Formula & System & Method & Remark & Weakening of adsorption relative to the clean surface (positive if weaker) [eV] \\
\hline
H adatom on Cp-covered Ru(0001) (2.5 Cp nm⁻²) & 1.59 nm² of surface per periodic cell & rev-vdW-DF2 & this method missed its lab check on clean surfaces; the clean surface's cell may differ in width & -0.12 \\
adsorbed H atom on (CH$_{3}$)$_{3}$CN-precovered Mo(110), (CH$_{3}$)$_{3}$CN precoverage 1.7 × 10¹⁴ cm⁻² & 1.75 nm² of surface per periodic cell & optB88-vdW//rev-vdW-DF2 & the same calculation in rev-vdW-DF2 missed its lab check on clean surfaces; the clean surface's cell may differ in width & -0.06 \\